Computed values

When ZrTiO4 (Pmn21) (2 + 2 superlattice) is calculated with HSE06, the average distance d$_{avg}$ from Zr to the 6 nearest atoms is 2.082 Å.